First-principles data

formula	space group	case	theory	remark	lowest antisite pair formation energy [eV]
Mn3Fe2Si3	P63/mcm	-	r2SCAN	-	0.32
LaMgGa	P-62m	-	r2SCAN	-	1.02
Li5TiP3	P21/c	elements: metals	HSE06	-	0.28
Sm2InTe	Cmcm	-	r²SCAN+rVV10	-	0.86
CaAgBi	P63mc	-	r2SCAN	another defect is cheaper	1.60
InGa2N3	Cmc21	-	r2SCAN	-	0.51
Ca3Au4	R-3	-	r2SCAN	-	1.25
Tm11Rh4In9	Cmmm	-	r2SCAN	-	1.29